compound  case  method  d_avg of the bonds involved in the stretching mode [Å]  bond-parallel Cartesian force constant k∥ between the two bonded atoms [eV/Å²]  hydrogen-bonding distance r(H···C) [Å]
hydroxylated α-Al2O3(0001) slab bearing 15.3 bridging OH per square nanometer of surface  band of the O-H stretch of weakly hydrogen-bonded OH bonded to two Al (the lower in wavenumber of 2 such; one mode per cell) at the reacting site before the step O-H* + O-SiMe2(NMe2)* → (O)2SiMe2* + HNMe2 (earlier: SiMe2(NMe2)2 binds at O-H and loses NMe2 as HNMe2), cell area 1.4 nm²  r²SCAN+rVV10  0.957  50.4  2.36